Within PET-OMat-S (machine-learned potential), orthorhombic Ti-Bi compound TiBi2 (space group Fddd) is found to have a shear modulus (Hill average) of 31.53 GPa, a Young's modulus (Hill average) of 82.53 GPa, a Poisson's ratio (Hill average) of 0.309, a longitudinal speed of sound in a polycrystal of 3.296 km/s, a transverse speed of sound in a polycrystal of 1.734 km/s and an elastic Debye temperature of 198.5 K.
Within GFN1-xTB (tight binding), orthorhombic SnPbGe4Si10 (space group Amm2) is found to have a shear modulus (Hill average) of 33.85 GPa, a Young's modulus (Hill average) of 88.20 GPa, a highest zone-centre vibration of the computed cell of 448.9 cm⁻¹, a Poisson's ratio (Hill average) of 0.303, a longitudinal speed of sound in a polycrystal of 5.565 km/s and a transverse speed of sound in a polycrystal of 2.961 km/s.
Within PET-MAD-S 1.6 (machine-learned potential), rhombohedral lanthanum aluminum sulfide LaAl3S6 (space group R3) is found to have a shear modulus (Hill average) of 32.60 GPa, a Young's modulus (Hill average) of 85.80 GPa, a highest zone-centre vibration of the computed cell of 396.1 cm⁻¹, a Poisson's ratio (Hill average) of 0.316, a longitudinal speed of sound in a polycrystal of 5.883 km/s and a transverse speed of sound in a polycrystal of 3.052 km/s.
Within PET-OMat-S (machine-learned potential), tetragonal zirconium molybdenum chromium carbide ZrMoCr2C2 (space group P4mm) is found to have a shear modulus (Hill average) of 122.0 GPa, a Young's modulus (Hill average) of 310.2 GPa, an elastic constant C11 of 379.4 GPa, an elastic constant C12 of 192.0 GPa, an elastic constant C13 of 110.5 GPa and an elastic constant C33 of 445.8 GPa.